First-principles data

compound & symmetry & system & method & remark & result & experiment \\
\hline
Σ3 [1$\bar{1}$0]((771)/(113)) asymmetric tilt GB of fcc Ag & - & - & RPBE & not checked against measurements & separation work 1.13 J/m^2 & - \\
bare ($\bar{1}$11) surface of monoclinic HfO$_2$ & - & surface Hf atom (bonded to 6 O and H, and to Si of the adsorbate; 0.8 Å below the adsorbate-free surface's top heavy atom) beside reacted Si2H6 (split into SiH3 (on O) and SiH3 (on Hf)), coverage 0.76 × 10¹⁴ cm⁻² & PBEsol ΔSCF on r2SCAN+rVV10 geometries & its lab check passed, but had no case like this; other products may be lower; less sure for a transition metal in a compound & ΔBE(Hf 4f7/2) vs. the substrate peak -0.17 eV & - \\
the gas-phase dissociative electron attachment e⁻ + CHClBr2 → CClBr2⁻ + H & - & - & r2SCAN-D4//ωB97X-D3(BJ) & not checked against measurements & minimum energy thermochemically required for the reaction at 0 K 1.55 eV & - \\
a-InGaZnO$_4$ model prepared by cooling at 3 K/ps & - & Zn atom (bonded to 3 O and 1 H; to 4 O without the defect; 1.93 Å from the defect) at an O vacancy holding one H (charge +1; as H on metal; the missing O was bonded to 1 Ga and 3 Zn; nearest metals Ga at 1.8 Å, Zn at 1.9 Å, Zn at 2.9 Å, Zn at 3.1 Å and Ga at 3.3 Å) & r2SCAN & such values missed their lab check; a learned potential made the glass; includes a lasting rearrangement of the glass & zinc-67 quadrupolar coupling C_Q 30.0 MHz; electric-field-gradient (EFG) asymmetry η 0.46 & - \\
amorphous In-Zn oxide (In:Zn = 5:1) & - & O atom (bonded to 4 In; 2.96 Å from the defect) at an O vacancy holding one H (charge +1; as H on metal; the missing O was bonded to 3 In; nearest metals In at 2.1 Å, In at 2.3 Å, In at 2.5 Å, In at 3.1 Å and In at 3.2 Å) & r2SCAN & not checked against measurements; a learned potential made the glass; without the cell's charged background, about 0.2 eV higher per unit of positive charge; with the core hole its sign may differ & initial-state chemical shift of the O 1s binding energy from its mean in the defect-free film 0.29 eV; initial-state O 1s core-level binding energy shift relative to the same atom in the defect-free structure 0.25 eV & - \\
gaseous SiH3(OPh) & - & name: (phenoxy)silane & binary-encounter-Bethe (BEB) theory on Hartree-Fock orbitals with an ωB97M-V threshold & not checked against measurements & total ionisation cross section σ$_{ion}$ for 70 eV electrons 17.3 Å²; total ionisation cross section σ$_{ion}$ for 100 eV electrons 16.9 Å²; total ionisation cross section σ$_{ion}$ for 200 eV electrons 13.4 Å²; total ionisation cross section σ$_{ion}$ for 500 eV electrons 7.89 Å²; total ionisation cross section σ$_{ion}$ for 1000 eV electrons 4.79 Å² & - \\
nickel monosilicide (NiSi) & #62 & free-standing (010) slab, 0.67 nm thick,, 4-atomic-layer slab, ordered H adsorption on the top side at a coverage of 3.5 × 10¹⁴ atoms/cm², conduction along [100] at 300 K & PBEsol on rescaled r2SCAN geometries & not checked against measurements & Sharvin conductance per width G$_{Sh}$/W at a Fermi-level offset of -0.2 eV 3.40 G₀/nm; Sharvin conductance per width G$_{Sh}$/W at a Fermi-level offset of -0.1 eV 3.84 G₀/nm; Sharvin conductance per width G$_{Sh}$/W at a Fermi-level offset of +0.1 eV 4.13 G₀/nm; Sharvin conductance per width G$_{Sh}$/W at a Fermi-level offset of +0.2 eV 5.04 G₀/nm & - \\
bond scission in a free SiCl$_3$(O$_2$CH) molecule to form SiCl$_3$ and O$_2$CH & - & - & PBE0-D3(BJ)//ωB97X-D3(BJ) & not checked against measurements & bond strength (BDE, 0 K) 4.72 eV & - \\
lanthanum-doped wurtzite Ga$_{0.75}$Sc$_{0.25}$N (4.17% of cation sites) & - & cell and ions relaxed to zero stress, single Ga$_{34}$Sc$_{12}$La$_2$N$_{48}$ SQS cell & PBEsol & not checked against measurements & a-axis lattice parameter 3.304 Å; c-axis length 5.223 Å & - \\
wurtzite GaN & P63mc & Nb on Ga's site, net spin 1 μB at charge +1 and 2 μB at charge 0 & DD-r2SCAN & such values missed their lab check & E$_{rel}$ (q = +1, from the q = 0 geometry) 0.66 eV; Huang–Rhys factor for lattice relaxation after the charge-state change 0 → +1, evaluated in charge state +1 11; effective phonon energy at charge +1, +1/0 configuration coordinate 54 meV; E$_{rel}$ (q = 0, from the q = +1 geometry) 0.63 eV; Huang–Rhys factor for lattice relaxation after the charge-state change +1 → 0, evaluated in charge state 0 11; effective phonon energy at charge 0, +1/0 configuration coordinate 50 meV & - \\
metallic rhodium (Rh) & #225 & fluorine hopping between interstitial positions, HF/H$_2$ atmosphere at 1 bar per gas, treated as a dilute solid solution with no compound precipitation & r2SCAN + harmonic transition-state theory & not checked against measurements & log₁₀[Φ/(atoms m⁻¹ s⁻¹)] at 100 °C -65.8; log₁₀[Φ/(atoms m⁻¹ s⁻¹)] at 400 °C -28.7; log₁₀[Φ/(atoms m⁻¹ s⁻¹)] at 800 °C -11.5 & - \\
amorphous Si4O5N2 & - & reaction Si-N + H2O → Si-OH + H-N of one molecule with one Si-N bond, at one 1.73 Å bond picked as typical, with the attacked Si bonded to 2 O and 2 N, and the leaving N to 3 Si at angles of 131° and 131° to the bond & rev-vdW-DF2 on r2SCAN+rVV10 geometries & barely checked against measurements; a learned potential made the glass; probably about 0.2 eV too low, to judge by coupled cluster on molecules; the attacked bond doesn't fully break; a higher saddle may lie on the way & transition-state energy relative to the gas-phase molecule and pristine glass 1.43 eV; activation barrier ΔE‡ referenced to the molecule's most stable precursor state at the bond 2.00 eV & - \\
amorphous indium zinc oxide with an atomic In:Zn ratio of 1:3 & - & Zn atom (bonded to 4 O; 3.44 Å from the defect) at an O vacancy (charge +2; the missing O was bonded to 2 In and 2 Zn; nearest metals In at 2.1 Å, Zn at 2.6 Å, Zn at 2.6 Å, In at 2.7 Å and Zn at 3.2 Å) & HSE06 on r2SCAN geometries & such values missed their lab check; a learned potential made the glass; includes a lasting rearrangement of the glass & zinc-67 quadrupolar coupling C_Q -19.5 MHz & - \\
silicon-I & - & sodium substitutional & r2SCAN with HSE06 band edges & - & (+1/0) defect level above the top of the valence band 0.49 eV; (+1/0) defect level below the bottom of the conduction band 0.65 eV; (0/−1) defect level above the top of the valence band 0.94 eV; (0/−1) defect level below the bottom of the conduction band 0.20 eV & Si (Fd-3m): defect level below the conduction band = 0.0315 eV (for Na, donor, electrical) \\
polar Pca2₁ phase of ZrO$_2$ with 6.25 cat.% Ti & - & film orientation (001), biaxial strain +1%, one Zr$_{30}$Ti$_2$O$_{64}$ SQS, switching path: uniform, via Pbcm, oxygen through the cation planes & r2SCAN & the same calculation in r2SCAN+rVV10 missed its lab check; real films switch at far lower fields & theoretical intrinsic coercivity from the steepest slope of the polarization-reversal path, forward 14.0 MV/cm; intrinsic coercive field from max. dE/dP along the path, backward switching 14.0 MV/cm & - \\
amorphous SiO$_2$ with 4.1×10¹⁴ OH/cm² & - & reaction Ru(tmm)(CO)3 → Ru(tmm)(CO)2* + CO (Ru(tmm)(CO)3 = tricarbonyl(trimethylenemethane)ruthenium) at a full inhibitor layer of (tert-butyl)(dimethylamino)dimethylsilane (bound by SiMe2(tBu)(NMe2) + H* → SiC6H15* + C2H7N; 2.1 per nm²), 10 Pa gas pressure, 1.45 nm² cell & transition-state theory on rev-vdW-DF2//r2SCAN+rVV10 & not checked against measurements; from a constrained structure, not a true saddle; one patch of a glass that a learned potential made; the slab has a lower form; with estimated vibrations & log10 of the net rate per site in s⁻¹ at 150 °C, ignoring competing reactions -22.7; log10 of the net rate per site in s⁻¹ at 250 °C, ignoring competing reactions -18.6; log10 of the net rate per site in s⁻¹ at 350 °C, ignoring competing reactions -15.8 & - \\